crystal, case, theory, remark, "isotropic Al-27 hyperfine coupling constant of the atom with the largest spin density, charge state +1 [MHz]"
O vacancy near the a-Al2O3/SnO(001) interface, "3-coordinated site (all Al) in amorphous Al2O3, 4.9 Å away from interface 2", HSE06+D3(BJ), one site in one model; this method missed its lab check, 604.2